Simulation summary

When monoclinic AgGaSO (Pc, #7) (ordered, space group P1, 50% unlike pairs) is calculated with r²SCAN+D4, the strong optical absorption onset E_onset at 10 μm⁻¹ is 2.545 eV, the spectral reflectance at 589 nm is 19.54 %, the refractive index n (λ = 589 nm) is 2.570, the refractive index n (λ = 193 nm) is 2.273 and the extinction coefficient κ (λ = 193 nm) is 1.241.

We ran r2SCAN on trigonal Sr3Ta2TiO9 (P-3m1, #164) and found that its bulk modulus K is 188 GPa.

When C20H17N3O3 (P1) (at 1.5 GPa) is calculated with DD-PBE0, the calculated smallest valence-to-conduction band gap at the same k-point is 5.252 eV.

We ran r2SCAN on rhombohedral Pb4ZnSeTe4 (R3m, #160) and found that its heat of formation is -0.38 eV atom⁻¹.

When IrIn6O12 (R-3) (-0.5% uniaxial strain along [0001]) is calculated with r2SCAN, the E(ε) − E(0) is 0.224 meV per atom and the σ_uniaxial (tensile > 0) is -0.962 GPa.

We ran HSE06 on rhombohedral KCN (R3m, #160) and found that its average volume per atom is 20.1 Å3/atom.

When stannite Cu2HgSiTe4 (I-42m, #121) (+2% strain along [100], no Poisson relaxation) is calculated with r2SCAN, the E(ε) − E(0) is 2.387 meV per atom and the σ_uniaxial (tensile > 0) is 1.436 GPa.

We ran LDA on rhombohedral Al4C3 (sheared by +2.25% between the [0001] and [11-20] axes) and found that its calculated smallest valence-to-conduction band gap at the same k-point is 1.946 eV.

When orthorhombic ordered W0.75Mo0.25O3 (Pmmm, #47) (under biaxial strain of +0.8% in the (010) plane) is calculated with r2SCAN, the unit-cell parameter a is 3.835 angstrom, the b-axis length is 5.347 angstrom, the unit-cell parameter c is 10.85 angstrom, the volumetric mass density is 6.268 g cm⁻³, the mean nearest-neighbor separation is 1.906 angstrom and the minimum first-shell distance around W is 1.905 angstrom.

When ZnSb2O6 (C2/m) is calculated with r2SCAN, the heat of formation is -1.47 eV atom⁻¹.

We ran evGW0@PBEsol on RbCN5O2 (Cc) and found that its calculated bandgap is 6.85 eV.

When orthorhombic Cu3GeS4 (Pmn21, #31) is calculated with LDA (remark: doubtful: it includes the strain energy of another functional's geometry), the heat of formation is -0.40 eV atom⁻¹.

We ran mBEEF on orthorhombic BeCdZnSe3 (Imm2, #44) (-3.6% [010] uniaxial strain) and found that its average volume per atom is 22.4 Å3/atom.

We ran MACE-MPA-0 (machine-learned potential) on tetragonal MnCoHfSi2 (I-4m2, #119) (remark: doubtful: it relaxed to a cell whose proportions differ from the given one's by over 8%) and found that its average volume per atom is 13.9 Å3/atom.

When orthorhombic ordered VCl0.5I2.5 (Amm2, #38) is calculated with LDA, the DOS near E_F (about ±0.2 eV) is 0.720 states/eV per atom, the DOS spin polarization near E_F is 88.85 % and the maximum site-projected spin moment is 2.066 Bohr magnetons.

When alpha-tetrathiafulvalene (C6H4S4) (P21/c) (at 8 GPa) is calculated with HSE06+D3(BJ), the calculated smallest valence-to-conduction band gap at the same k-point is 1.504 eV.

When Hg2Zn3S3Te2 (R3m) is calculated with HSE06, the average volume per atom is 25.9 Å3/atom.

When orthorhombic MoAsP (Pca21, #29) (under biaxial strain of -1% in the (001) plane) is calculated with PET-MAD-S 1.6 (machine-learned potential), the E(ε) − E(0) is 2.839 meV per atom and the mean in-plane stress σ_∥ (positive = tensile) is -2.940 GPa.

When cubic BaTlO3 (Pm-3m, #221) is calculated with SCAN, the calculated bandgap is 0.00 eV.

When PbNbNO2 (P4/mmm) is calculated with r2SCAN, the average volume per atom is 13.4 Å3/atom.

When Rb2NiF5 (P4/mmm) (no spin) is calculated with PBEsol, the average volume per atom is 17.7 Å3/atom.

When tetragonal MgZn2HgSe4 (I-4, #82) is calculated with HSE06, the heat of formation is -0.86 eV atom⁻¹.

We ran LDA on hexagonal CeFe2Zn3 (P6/mmm, #191) and found that its average volume per atom is 14.4 Å3/atom.

We ran PET-OMat-S (machine-learned potential) on trigonal Ni3AgCu4In4 (P3m1, #156) and found that its lowest zone-centre optic mode frequency (negative when imaginary) is 26.98 cm-1.